Crystal & Space group & Case & Method & Result & measured \\
\hline
GaSi$_3$N$_5$ & #33 & - & r²SCAN & V/N 10.9 Å3/atom & - \\
NiSbO$_3$ & #148 & - & r2SCAN+U & E$_{form}$ -1.24 eV per atom & - \\
BeCrO$_3$ & #31 & compare: mixture & LDA & V$_0$ (LDA) 8.11 Å3/atom; E$_{form}$ calculated within the LDA -2.522 eV per atom; maximum atomic moment m$_{max}$ within the LDA 1.64 Bohr magnetons & - \\
calcite-type FeBO3 & R-3c & - & r2SCAN+U+rVV10 & ρ 4.26 g/cm^3; formation energy with respect to competing phases -24 meV atom⁻¹ & density = 4.28 g/cm³ (trigonal, 298 K, X-ray density) \\